DFT results

With rev-vdW-DF2, we obtain for the reaction SiBrCH3* → CH3* + SiBr* on Si-terminated C54-TiSi2(111) (remark: not checked against measurements) a ΔEr (each adsorbed species calculated separately) of 0.39 eV.

With B2GP-PLYP-D3(BJ)//ωB97X-D3(BJ), we obtain for the dipolar dissociation (DD) channel e⁻ + RuO(OH)₂ → [OH]⁻ + [RuO(OH)]⁺ + e⁻ (gas phase) (remark: not checked against measurements; a ground state's spin is unsure) a thermochemical threshold at 0 K of 9.83 eV.

With RPBE//rev-vdW-DF2, we obtain for the dissociation of MoO(N(CH₃)₂)* into Mo(N(CH₃)₂)* and O* on the Mo(110) surface (remark: no saddle, as the path falls straight to the products) an energy barrier of the proposed pathway from the adsorbed reactant of 0.36 eV.

With transition-state theory on r2SCAN+rVV10 (no better than guessing on published processes), we obtain for the initial uptake of tetrakis(ethylmethylamido)hafnium with no inhibitor on clean Mo(110) compared with amorphous SiO₂ with an OH density of 4.1 nm⁻² (p_precursor = 10 Pa) (remark: this method missed its lab check on sticking probabilities; first steps on ideal surfaces, not a film's selectivity; one patch of a glass that a learned potential made; the slab has a lower form; this approach missed its lab check on selectivity; uptake on Mo(110) may be too high; uptake on SiO2 may be too high) a log10 of the uptake rate ratio of Mo(110) to SiO₂ at 150 °C of 0.0, a log10 of the uptake rate ratio of Mo(110) to SiO₂ at 250 °C of 0.0 and a log10 of the uptake rate ratio of Mo(110) to SiO₂ at 350 °C of 0.0.

Calculations on a free-standing (110) slab, 1.75 nm thick, of gold (Au) in Fm-3m, no. 225 (12 monolayers) with PBEsol on rescaled r2SCAN geometries yield a density of states at the Fermi level of 0.311 states/(eV atom).

Calculations on a Mo atom (in C12H31MoN4; bonded to 4 N, and to O of the surface) of reacted Mo(NtBu)2(NMe2)2 (turned into C12H31MoN4 (with H from the slab, on O)) on amorphous SiO₂ bearing 4.1 OH groups per square nanometer (areal coverage of 0.34 per square nanometer) with PBEsol ΔSCF on r2SCAN+rVV10 geometries (remark: not checked against measurements; one small patch, and a learned potential made the glass; the surface is metastable, as it has a lower form; other products may be lower; less sure for a transition metal in a compound) yield a core-level Mo 3d5/2 binding-energy shift (relative to Mo bonded to 4 N in gaseous Mo(NtBu)2(NMe2)2) of 0.57 eV.

Calculations on the reaction Ru(tmm)(CO)3* + O* → Ru(tmm)(CO)2* + CO2* on Ru(0001) precovered with 10.1 O per nm² (1.59 nm² cell, tmm: trimethylenemethane) with harmonic transition-state theory on r2SCAN+rVV10//rev-vdW-DF2 (remark: the same calculation in rev-vdW-DF2 missed its lab check on clean surfaces' barriers; the barrier may be far too high, as the path may not begin at the reactant's lowest pose; the barrier may be too low, as DFT didn't follow the whole path; DFT didn't follow the whole path; may be too fast, as any rise to the separated fragments isn't counted) yield a lg(kf/s⁻¹) at 200 °C, site-normalised, unit coverages of -7.0, a lg(kf/s⁻¹) at 300 °C, site-normalised, unit coverages of -3.5 and a lg(kf/s⁻¹) at 400 °C, site-normalised, unit coverages of -1.0.

With r2SCAN on r2SCAN+rVV10 geometries, we obtain for an O atom (bonded to H and O, and to Cu of the surface) of intact adsorbed H2O2 on clean (111) surface of copper (areal coverage of 1.14 per square nanometer) (remark: at best metastable, as a reacted form is lower) a Bader effective charge of oxygen in the ground state of -0.68 e, an O Bader charge (core-hole state, incl. hole charge) of -0.57 e and a core-hole-induced increase in the adsorbate's Bader electron count (overestimates CT) of 0.75.